Simulation summary

| Compound | System | Theory | Remark | Isotropic ¹¹⁵In hyperfine coupling [MHz] | Principal ¹¹⁵In hyperfine value (smallest in size) [MHz] | Principal ¹¹⁵In hyperfine value (middle in size) [MHz] | Principal ¹¹⁵In hyperfine value (largest in size) [MHz] |
|---|---|---|---|---|---|---|---|
| amorphous phase of In-Ga-Zn-O with 2:3:1 cation stoichiometry | In atom (neighbours O at 2.05, 2.09, 2.13, 2.18 and 2.39 Å; nearest metal Ga at 3.14 Å; 2.39 Å from the defect) at an O vacancy (charge +1; the missing O was bonded to 2 In, 1 Ga and 1 Zn; nearest metals In at 1.9 Å, Zn at 2.2 Å, In at 2.4 Å, Ga at 2.6 Å and Ga at 3.7 Å) | LAK on r2SCAN geometries | not checked against measurements; a learned potential made the glass; it may ionize in a larger cell; the isotropic part lacks core polarization; this form is never the stable one in HSE06 | 73.0 | 71.0 | 72.0 | 75.0 |
| amorphous phase of In-Ga-Zn-O with 1:1:2 cation stoichiometry | In atom (neighbours O at 2.09, 2.13, 2.19, 2.20, 2.23 and 2.29 Å; nearest metal Zn at 2.99 Å; 5.05 Å from the defect) at an O vacancy (charge +1; the missing O was bonded to 1 Ga and 2 Zn; nearest metals Ga at 1.9 Å, Zn at 2.1 Å, Zn at 2.5 Å, Zn at 3.2 Å and Ga at 3.3 Å) | HSE06 on r2SCAN geometries | not checked against measurements; a learned potential made the glass; this method's Ga and In couplings were 30 to 70% too small in two measured radicals; the isotropic part lacks core polarization; this form is never the stable one in HSE06 | 72.7 | 69.4 | 69.7 | 78.8 |
| low-density a-InGaZnO$_{4}$ (ρ = 4.75 g/cm³) | In atom (neighbours O at 2.06, 2.14, 2.14, 2.17 and 2.26 Å; nearest metal Zn at 3.20 Å; 5.04 Å from the defect) at an O vacancy (charge +1; the missing O was bonded to 1 In, 1 Ga and 1 Zn; nearest metals In at 1.7 Å, Zn at 1.9 Å, Ga at 2.7 Å, Zn at 2.9 Å and Zn at 3.6 Å) | r2SCAN | not checked against measurements; a learned potential made the glass; this method's Ga and In couplings were 30 to 70% too small in two measured radicals; the isotropic part lacks core polarization; this form is never the stable one in HSE06 | 158 | 155 | 156 | 164 |
| amorphous phase of In-Ga-Zn-O with 1:3:2 cation stoichiometry | In atom (neighbours O at 2.11, 2.12, 2.17, 2.20, 2.23 and 2.48 Å; nearest metal Ga at 3.01 Å; 5.54 Å from the defect) at an O vacancy (charge +1; the missing O was bonded to 2 Ga and 1 Zn; nearest metals Ga at 1.7 Å, Zn at 2.9 Å, Ga at 3.0 Å, Ga at 3.1 Å and Ga at 3.3 Å) | HSE06 on r2SCAN geometries | not checked against measurements; a learned potential made the glass; this method's Ga and In couplings were 30 to 70% too small in two measured radicals; the isotropic part lacks core polarization; this form is never the stable one in HSE06 | 47.9 | 46.3 | 46.5 | 50.9 |
| indium gallium oxide (amorphous, 1 In per 1 Ga) | In atom (neighbours O at 2.04, 2.12, 2.16, 2.21 and 2.23 Å; nearest metal Ga at 2.97 Å; 4.86 Å from the defect) at an O vacancy (charge +1; the missing O was bonded to 2 In and 1 Ga; nearest metals Ga at 1.7 Å, In at 1.9 Å, In at 2.7 Å, Ga at 3.1 Å and Ga at 3.2 Å) | LAK on r2SCAN geometries | not checked against measurements; a learned potential made the glass; the isotropic part lacks core polarization; this form is never the stable one in HSE06 | 63.7 | 60.8 | 60.9 | 69.4 |
| amorphous phase of In-Ga-Zn-O with 1:1:4 cation stoichiometry | In atom (neighbours O at 2.01, 2.09, 2.17, 2.20 and 2.22 Å; nearest metal Zn at 2.67 Å; 4.36 Å from the defect) at an O vacancy (charge +1; the missing O was bonded to 1 Ga and 3 Zn; nearest metals Ga at 1.7 Å, Zn at 1.7 Å, Zn at 2.2 Å, Zn at 2.6 Å and Zn at 2.9 Å) | LAK on r2SCAN geometries | not checked against measurements; a learned potential made the glass; the isotropic part lacks core polarization; this form is never the stable one in HSE06 | 31.1 | 29.9 | 30.4 | 33.0 |
| amorphous phase of In-Ga-Zn-O with 1:2:1 cation stoichiometry | In atom (neighbours O at 2.08, 2.11, 2.13, 2.15 and 2.19 Å; nearest metal Ga at 3.14 Å; 5.27 Å from the defect) at an O vacancy (charge +1; the missing O was bonded to 2 Ga and 1 Zn; nearest metals Zn at 1.8 Å, Ga at 1.9 Å, Ga at 2.3 Å, Ga at 2.9 Å and Ga at 3.6 Å) | r2SCAN | not checked against measurements; a learned potential made the glass; this method's Ga and In couplings were 30 to 70% too small in two measured radicals; the isotropic part lacks core polarization; this form is never the stable one in HSE06 | 156 | 150 | 150 | 168 |
| amorphous phase of In-Ga-Zn-O with 4:1:1 cation stoichiometry | In atom (neighbours O at 2.03, 2.10, 2.12 and 2.15 Å; nearest metal In at 3.04 Å; 2.24 Å from the defect) at an O vacancy (charge +1; the missing O was bonded to 4 In; nearest metals In at 1.8 Å, In at 2.1 Å, In at 2.2 Å, In at 2.6 Å and In at 3.6 Å) | HSE06 on r2SCAN geometries | not checked against measurements; a learned potential made the glass; this method's Ga and In couplings were 30 to 70% too small in two measured radicals; the isotropic part lacks core polarization; this form is never the stable one in HSE06 | 158 | 145 | 147 | 182 |
| amorphous In-Zn oxide (In:Zn = 1:2) | In atom (neighbours O at 2.08, 2.08, 2.15, 2.18 and 2.23 Å; nearest metal Zn at 3.10 Å; 4.15 Å from the defect) at an O vacancy (charge +1; the missing O was bonded to 2 In and 2 Zn; nearest metals In at 1.7 Å, Zn at 2.2 Å, Zn at 2.5 Å, In at 2.6 Å and Zn at 2.9 Å) | r2SCAN | not checked against measurements; a learned potential made the glass; it may ionize in a larger cell; this method's Ga and In couplings were 30 to 70% too small in two measured radicals; the isotropic part lacks core polarization; this form is never the stable one in HSE06 | 57.3 | 54.8 | 55.7 | 61.5 |
| amorphous phase of In-Ga-Zn-O with 5:1:3 cation stoichiometry | In atom (neighbours O at 2.06, 2.11, 2.13, 2.14 and 2.33 Å; nearest metal In at 3.16 Å; 5.13 Å from the defect) at an O vacancy (charge +1; the missing O was bonded to 1 Ga and 2 Zn; nearest metals Ga at 1.8 Å, Zn at 2.0 Å, Zn at 2.2 Å, In at 2.9 Å and Ga at 3.4 Å) | LAK on r2SCAN geometries | not checked against measurements; a learned potential made the glass; the isotropic part lacks core polarization; this form is never the stable one in HSE06 | 41.0 | 39.0 | 39.4 | 44.6 |
| amorphous phase of In-Ga-Zn-O with 2:1:1 cation stoichiometry | In atom (neighbours O at 2.13, 2.14, 2.15, 2.18, 2.25 and 2.33 Å; nearest metal In at 3.22 Å; 5.32 Å from the defect) at an O vacancy (charge +1; the missing O was bonded to 1 Ga and 2 Zn; nearest metals Ga at 1.8 Å, Zn at 2.0 Å, Zn at 2.8 Å, Zn at 3.0 Å and Zn at 3.3 Å) | HSE06 on r2SCAN geometries | not checked against measurements; a learned potential made the glass; this method's Ga and In couplings were 30 to 70% too small in two measured radicals; the isotropic part lacks core polarization; this form is never the stable one in HSE06 | 76.0 | 71.4 | 71.9 | 84.7 |
| amorphous In-Ga-Zn oxide (In:Ga:Zn = 2:1:2) | In atom (neighbours O at 2.17, 2.23, 2.23, 2.26, 2.27, 2.28 and 2.42 Å; nearest metal Ga at 3.07 Å; 4.16 Å from the defect) at an O vacancy (charge +1; the missing O was bonded to 1 In, 1 Ga and 1 Zn; nearest metals Zn at 1.8 Å, In at 1.9 Å, Ga at 2.4 Å, Zn at 3.0 Å and In at 3.3 Å) | HSE06 on r2SCAN geometries | not checked against measurements; a learned potential made the glass; this method's Ga and In couplings were 30 to 70% too small in two measured radicals; the isotropic part lacks core polarization; this form is never the stable one in HSE06 | 52.4 | 51.1 | 51.3 | 55.0 |
| amorphous In-Ga oxide (In:Ga = 1:5) | In atom (neighbours O at 2.10, 2.10, 2.15, 2.24, 2.25 and 2.32 Å; nearest metal Ga at 2.92 Å; 4.6 Å from the defect) at interstitial H (charge 0; as H on metal; nearest metals Ga at 2.2 Å, In at 2.8 Å, Ga at 2.8 Å, Ga at 3.0 Å and Ga at 3.1 Å) | r2SCAN | a learned potential made the glass; the structure isn't a minimum in HSE06; this method's Ga and In couplings were 30 to 70% too small in two measured radicals; the isotropic part lacks core polarization; this form is never the stable one in HSE06 | 38.0 | 35.7 | 35.9 | 42.4 |
| amorphous phase of In-Ga-Zn-O with 10:1:1 cation stoichiometry | In atom (neighbours O at 2.04, 2.11, 2.14, 2.19 and 2.19 Å; nearest metal In at 3.11 Å; 2.82 Å from the defect) at interstitial H (charge 0; as H on metal; nearest metals Zn at 1.7 Å, In at 2.2 Å, In at 2.8 Å, In at 3.0 Å and Ga at 3.2 Å) | HSE06 on r2SCAN geometries | a learned potential made the glass; the structure isn't a minimum in HSE06; this method's Ga and In couplings were 30 to 70% too small in two measured radicals; the isotropic part lacks core polarization; this form is never the stable one in HSE06 | -40.0 | -38.8 | -39.7 | -41.6 |